DFT results

* monoclinic Au4In2Si (space group #11): r2SCAN nearest-neighbour bond length d(Au–Si) 2.39 Å, nearest-neighbour bond length d(Au–In) 2.78 Å
* monoclinic LaPuH5 (space group #9): r2SCAN ΔHf -0.7 eV atom⁻¹